Computed values

amorphous InGaZnO4 with a surface OH density of 6.9 nm⁻², band of the O-H stretch of weakly hydrogen-bonded OH bonded to Ga (one mode per cell) at the reacting site after the step O-ZrCl3* + H2O → O-ZrCl2(OH)* + HCl (earlier: ZrCl4 binds at O-H and loses Cl as HCl), lateral cell size 1.2 nm² | DFT-PBEsol (remark: not checked against measurements; one small patch, and a learned potential made the glass; other bonds also changed, which the equation doesn't show; the product may have lower forms) | IR intensity per cell from the dynamic dipole normal to the surface 0.4 km/mol
Ru(0001), with a quarter layer of O in hcp hollows (2×2), band of the rock of CH3 bonded to Si (the highest in wavenumber of 3 such; 3 modes per cell) at the reacting site after the step SiMe3(NMe2) → SiMe3* + NMe2*, 1.0 nm² cell | r2SCAN+rVV10 (remark: not checked against measurements; the product may have lower forms) | IR intensity per cell from the dynamic dipole normal to the surface 110 km/mol
α-cristobalite SiO2(101) with 4.9 single silanols per nm², band of the O-H stretch of weakly hydrogen-bonded OH bonded to Si (2 modes per cell) at the reacting site before the step O-SiMe3* + [AlMe2(OiPr)]2 → O-Al2Me3(OiPr)2* + SiMe4 (earlier: SiMe3(NMe2) binds at O-H and loses NMe2 as HNMe2), 1.6 nm² cell | rev-vdW-DF2 (remark: not checked against measurements) | IR intensity per cell from the dynamic dipole normal to the surface 3.0 km/mol
β-Si3N4(0001) functionalized with NH2 at 6.0/nm² and NH at 6.0/nm², band of the Si-N stretch of NH2 bonded to Si (mixed with the motion of the slab's own bonds; rock of NH2 bonded to Si; 8 modes per cell) at the reacting site after the step N-H* + MoCl5 → N-MoCl4* + HCl, lateral cell size 1.5 nm² | rev-vdW-DF2 (remark: not checked against measurements; other bonds also changed, which the equation doesn't show; the product may have lower forms) | IR intensity per cell from the dynamic dipole normal to the surface 67 km/mol
bare rhodium (111) substrate, band of the Rh-C stretch of CH2 bonded to C and Rh (one mode per cell) at the reacting site after the step ZnEt2 → ZnEt* + Et*, lateral cell size 1.0 nm² | r2SCAN+rVV10 (remark: not checked against measurements; the product may have lower forms) | IR intensity per cell from the dynamic dipole normal to the surface 0.0 km/mol
bare molybdenum (110) substrate, band of the antisymmetric deformation of CH3 bonded to Mo and Si (the higher in wavenumber of 2 such; 2 modes per cell) at the reacting site before the step F* + SiMe3* → SiMe3F (earlier: SiMe3F dissociates at its bond to F), lateral cell size 1.1 nm² | rev-vdW-DF2 (remark: not checked against measurements) | IR intensity per cell from the dynamic dipole normal to the surface 0.2 km/mol
hydroxyl-terminated monoclinic HfO2(-111) with 2.3 terminal and 2.3 bridged OH per nm², band of the bend of OH bonded to two Hf (the 2nd highest in wavenumber of 4 such; one mode per cell) at the reacting site before the step O-H* + O-MoO2Cl* → (O)2MoO2* + HCl (earlier: MoO2Cl2 binds at O-H and loses Cl as HCl), lateral cell size 1.3 nm² | r2SCAN+rVV10 (remark: not checked against measurements; other bonds also changed, which the equation doesn't show) | IR intensity per cell from the dynamic dipole normal to the surface 10 km/mol
Si(001)(2×1)-H, band of the bend of SiH bonded to two Si and Sn (the higher in wavenumber of 2 such; one mode per cell) at the reacting site after the step H* + H* → H2(g) (at neighbouring atoms of two dimers in one row (Si-H and Sn-H)), lateral cell size 2.4 nm² | rev-vdW-DF2 (remark: not checked against measurements; the product may have lower forms) | IR intensity per cell from the dynamic dipole normal to the surface 0.0 km/mol